Calculated properties

## rhombohedral intermetallic LaY (R3m, No. 160), (11$\bar{2}$0) face, 7.4 Å thin film
PET-OMat-S (machine-learned potential) results
surface energy: 0.82 J m-2